Simulation summary

## trigonal Hf3ZrBi2As2 in P3m1
MS0 results
formation energy: -0.7 eV per atom

## orthorhombic Ga3AlN3P in Imm2, Cm atomic arrangement with 42% mixed pairs
AM05 results
remark: doubtful: it includes the strain energy of another functional's geometry
formation energy: -0.5 eV per atom

## trigonal Ir2Ga2Sn in P-3m1
r2SCAN results
bulk modulus: 168 GPa

## PbIn2O4 in Fd-3m
PBEsol results
electron effective mass: 1.30 electron masses

## tetragonal Mn2CoGe in P4/mmm
BEEF-vdW results
density of states within about 0.2 eV of the Fermi level: 0.929 states/eV per atom
mean Fermi velocity: 1.915 10⁵ m/s
spin polarisation near the Fermi level: -8.41 %
largest spin moment on one atom: 2.425 μB
magnetocrystalline anisotropy (positive for an easy axis): 0.134 meV/atom
magnetocrystalline anisotropy per volume (positive for an easy axis): 1.750 MJ/m³

## monoclinic Mo2WRu4Co in C2/m, at a pressure of 10 GPa
OFR2 results
density of states within about 0.2 eV of the Fermi level: 0.840 states/eV per atom

## tetragonal Ni12AlSi3 in P4/mmm
LDA results
volume: 10 Å³ per atom

## RuAsSe in P21, +3% biaxial strain in the (001) plane, other dimensions held
PBEsol results
energy relative to the unstrained cell: 34.66 meV/atom
mean in-plane stress, positive in tension: 10.00 GPa